Computed values

ScCu2Si2(102) slab [I4/mmm]
functional: r2SCAN
surface energy σ: 1.56 J/m²

Hf4ZrAl3C7 [P3m1]
functional: r2SCAN
ΔEf: -0.72 eV/atom

CaSn2O5 [Cmcm]
functional: HSE06
volume per atom: 14.2 Å^3/atom

CuAlGe2P4 [I-42m]
functional: HSE06+D3
εs: 11.9